Computed values

PBE run on AlGaSeTe, 2D slab finished: energy of mixing from Al2TeSe and Ga2TeSe as such sheets = -12.96 meV/atom
LDA run on AlGa5Se3Te3, 2D slab (remark: doubtful: the cell and its end members may not have kept one structure) finished: energy of mixing from Al2TeSe and Ga2TeSe as such sheets = 6.807 meV/atom